Simulation summary

| Crystal | Space group | Case | Method | Remark | Energy relative to the P42/mnm phase [meV/atom] |
|---|---|---|---|---|---|
| carbon dioxide | No. 136 | P41212 starting geometry | HSE06+D3 | - | -0.01 |
| carbon diselenide | No. 205 | - | DFT-LDA | doubtful: it includes the strain energy of another functional's geometry | -16.36 |